DFT results

ordered Mg0.5Zn0.5O in R-3m
functional: r2SCAN
E_f: -2.3 eV/atom

Ni10AlGaAs2 in I4/mmm
functional: BEEF-vdW
E_f: -0.3 eV/atom

ordered In0.4Al0.6As0.2P0.8 in R3m
functional: r2SCAN
E_f: -0.5 eV/atom

rubidium lithium copper selenide RbLiCuSe2 in I-4m2
functional: RPA@r2SCAN
remark: doubtful: it includes the strain energy of another functional's geometry
E_f: -0.9 eV/atom